Computed values

Sn2Ge4Se3Te3(010) surface (space group Cm, No. 8), slab thickness = 6.3 Å
functional: PBEsol
EA: 4.24 eV